Calculated properties

Within DFT (r2SCAN), the (010) face of Ta₂Nb₇ (space group #12) (7.0-Å-thick slab) is found to have a D(E) averaged from about 0.2 eV below to about 0.2 eV above EF of 1.234 states/eV per atom.
Ir3CuAl4 (space group P4/mmm) was studied in DFT (PBEsol) (remark: without LO-TO splitting), where its maximum zone-center phonon frequency (no LO-TO splitting) equals 433 cm⁻¹.
A neutral Nb vacancy (site 2 of 7) in Nb₁₃W₃ (space group #38) (cell size N_atoms = 32) was studied in r2SCAN+SOC, where its D(E) averaged from about 0.4 eV below to about 0.4 eV above EF equals 1.075 states/eV per atom.
Within DFT (PBEsol), Cr₂Pd₄AgAu (space group #139) is found to have a V/N of 14.8 Å^3/atom.
Within DFT-LDA, CdHg4SSe4 (space group I-4m2) (remark: doubtful: it includes the strain energy of another functional's geometry) is found to have a formation energy from the elements of -0.27 eV per atom.
Within SevenNet-l3i5 (machine-learned potential), a neutral Ti interstitial in ZrTi3O8 (space group P-4m2) (48-atom cell, from the pure elements) is found to have a defect formation enthalpy ΔHf of -0.46 eV.
The (100) face of NaAlSe₂ (space group #140) (11.3-Å-thick slab) was studied in DFT (PBEsol), where its ionization potential equals 6.08 eV.
Within r2SCAN+D3(BJ)-ATM, Mg2TaPd9 (space group P4/mmm) is found to have a computed E_gap of 0.00 eV.